Calculated properties

When the dissociation of adsorbed N<sub>2</sub>H<sub>4</sub> into adsorbed NH<sub>2</sub>NH and H on O-precovered Mo(110) (10.7 O atoms per nm²) (surface cell area 1.12 nm²) is calculated with harmonic transition-state theory on r²SCAN+rVV10//rev-vdW-DF2 (remark: the same calculation in rev-vdW-DF2 missed its lab check on clean surfaces' barriers; the layer rearranges into a lower form than its reference; the layer has a lower arrangement that the search missed; the barrier may be too high, as the path starts above the reactants' lowest state), the base-10 logarithm of the per-site reverse rate constant in s⁻¹ at 300 °C and unit coverages is -3.5.

We ran harmonic transition-state theory on optB88-vdW//rev-vdW-DF2 on the reaction Ru(cod)(CO)3* + O* → Ru(CO)3* + cyclo[CH(O)CH2CH2CHCHCH2CH2CH]* on Ru(0001) (cod: 1,5-cyclooctadiene) (remark: the same calculation in rev-vdW-DF2 missed its lab check on barriers; the barrier may be too low, as DFT didn't follow the whole path; a much lower path may exist; only an estimate, as no saddle converged) and found that its base-10 logarithm of the per-site reverse rate constant in s⁻¹ at 300 °C and unit coverages is -12.3.